Simulation summary

Compound  Space group  System  Theory  F–Ga bond length at the defect [angstrom]
monoclinic IGZO  P2/m, #10  Fᵢ center, Ga and Zn arranged in rows, Cs-symmetric defect in the -1 charge state  PBEsol at r²SCAN's lattice  1.974